At the DFT-PBEsol level, γ-Nb$_{4}$N$_{3}$ (relaxed using the r2SCAN functional) shows a mean Fermi velocity of 6.28 ×10⁵ m/s. According to LAK, Pt$_{2}$Si in I4/mmm, no. 139 (relaxed using the r2SCAN functional) has a mean Fermi velocity of 12.3 ×10⁵ m/s. According to DFT (r2SCAN), Nb$_{5}$Te$_{4}$ in I4/m, no. 87 (relaxed using the r2SCAN functional) has a mean Fermi velocity of 3.75 ×10⁵ m/s. At the LAK level, Sn$_{5}$Ir$_{6}$B$_{2}$ in P-62m, no. 189 (relaxed using the r2SCAN functional) shows a mean Fermi velocity of 6.27 ×10⁵ m/s. At the r2SCAN + SOC level, Sn$_{5}$Ba in P6/mmm, no. 191 (relaxed using the r2SCAN functional) shows a mean Fermi velocity of 11.0 ×10⁵ m/s. According to DFT (r2SCAN), Pd5SnSi in P4/mmm (r2SCAN structure) has a mean Fermi velocity of 7.48 ×10⁵ m/s. At the DFT-PBEsol level, BaGe$_{3}$ in P6$_{3}$/mmc, no. 194 (relaxed using the r2SCAN functional) shows a mean Fermi velocity of 10.7 ×10⁵ m/s. At the DFT-PBEsol level, Zn$_{7}$Ta$_{6}$ in R-3m, no. 166 (relaxed using the r2SCAN functional) shows a mean Fermi velocity of 3.33 ×10⁵ m/s. According to DFT-PBEsol, CdCaGe in P-62m, no. 189 (relaxed using the r2SCAN functional) has a mean Fermi velocity of 4.60 ×10⁵ m/s. At the LAK level, WC-type NbN in P-6m2, no. 187 (relaxed using the r2SCAN functional) shows a mean Fermi velocity of 3.20 ×10⁵ m/s. At the LAK level, Zn$_{3}$Ni$_{2}$Ge in Fd-3m, no. 227 (relaxed using the r2SCAN functional) shows a mean Fermi velocity of 6.08 ×10⁵ m/s. At the LAK level, PbAu$_{2}$Ca$_{2}$ in P4/mbm, no. 127 (relaxed using the r2SCAN functional) shows a mean Fermi velocity of 8.92 ×10⁵ m/s. According to r2SCAN + SOC, In$_{3}$Pt$_{2}$ in P-3m1, no. 164 (relaxed using the r2SCAN functional) has a mean Fermi velocity of 10.6 ×10⁵ m/s. According to LAK, CoScB$_{4}$ in Pbam, no. 55 (DFT-r2SCAN optimised structure, c$_{0}$ < a$_{0}$ < b$_{0}$) has a mean Fermi velocity of 3.22 ×10⁵ m/s. At the hybrid DFT (HSE06) level, Rb2LaNb2O7 in Cmcm (r2SCAN structure, axes c < b < a) shows a mean Fermi velocity of 7.12 ×10⁵ m/s. According to DFT (r2SCAN), TlPd$_{5}$P in P4/mmm, no. 123 (relaxed using the r2SCAN functional) has a mean Fermi velocity of 7.09 ×10⁵ m/s. At the DFT (r2SCAN) level, PtBaSi in P2$_{1}$3, no. 198 (relaxed using the r2SCAN functional) shows a mean Fermi velocity of 5.31 ×10⁵ m/s. At the hybrid DFT (HSE06) level, Mo6SbS8 in R-3 (r2SCAN structure) shows a mean Fermi velocity of 2.33 ×10⁵ m/s. At the DFT (r2SCAN) level, Th3P4-type La$_{3}$Te$_{4}$ (relaxed using the r2SCAN functional) (remark: without dispersion, so weakly bound layers or chains may lie too far apart) shows a mean Fermi velocity of 2.43 ×10⁵ m/s. According to DFT (r2SCAN), AuCu3-type Pd$_{3}$Mg (relaxed using the r2SCAN functional) has a mean Fermi velocity of 6.18 ×10⁵ m/s. At the r2SCAN + SOC level, Na2Au in I4/mcm (r2SCAN structure) shows a mean Fermi velocity of 10.7 ×10⁵ m/s. At the LAK level, PdLaAs in P6$_{3}$/mmc, no. 194 (relaxed using the r2SCAN functional) (remark: its Fermi surface is small, so slight doping could change this greatly) shows a mean Fermi velocity of 3.45 ×10⁵ m/s. At the r2SCAN + SOC level, SnRhY in P-62m, no. 189 (relaxed using the r2SCAN functional) shows a mean Fermi velocity of 4.41 ×10⁵ m/s. At the r2SCAN + SOC level, SrAuSi3 in I4mm (r2SCAN structure) shows a mean Fermi velocity of 9.89 ×10⁵ m/s. At the LAK level, B2 CuPd in Pm-3m, no. 221 (relaxed using the r2SCAN functional) shows a mean Fermi velocity of 8.17 ×10⁵ m/s. According to hybrid DFT (HSE06), TiP-type HfP (relaxed using the r2SCAN functional) has a mean Fermi velocity of 6.55 ×10⁵ m/s. According to DFT (r2SCAN), Ni3Sb in Pmmn (r2SCAN structure, axes a < c < b) has a mean Fermi velocity of 4.48 ×10⁵ m/s. At the r2SCAN + SOC level, RuLaGe in P4/nmm, no. 129 (relaxed using the r2SCAN functional) shows a mean Fermi velocity of 3.30 ×10⁵ m/s. According to DFT-PBEsol, Ga$_{9}$Pd$_{2}$Lu$_{3}$ in Immm, no. 71 (r²SCAN geometry, a < b < c setting) has a mean Fermi velocity of 5.99 ×10⁵ m/s. At the hybrid DFT (HSE06) level, Mn5Si3-type Zr5Si3 in P63/mcm (r2SCAN structure) shows a mean Fermi velocity of 5.03 ×10⁵ m/s. According to DFT-PBEsol, Bi$_{2}$GaLa in P6/mmm, no. 191 (relaxed using the r2SCAN functional) (remark: without dispersion, so weakly bound layers or chains may lie too far apart) has a mean Fermi velocity of 6.73 ×10⁵ m/s. At the hybrid DFT (HSE06) level, La2Ni2I in P-6m2 (r2SCAN structure) (remark: without dispersion, so weakly bound layers or chains may lie too far apart) shows a mean Fermi velocity of 3.70 ×10⁵ m/s.